At the TASK level, a W vacancy (V_W) close to the interface between amorphous HfO2 and the underlying monolayer WS2 (depth 3.1 Å in the WS2 monolayer from interface 2, 6 S neighbours) (remark: one site in one model; the carrier is trapped on other atoms nearby; not converged with the cell's size; the same calculation in HSE06 missed its lab check) shows a +2/+1 transition energy above the valence-band top of single-layer WS2 of 0.71 eV and a +1/-1 transition energy above the valence-band top of single-layer WS2 of 0.45 eV.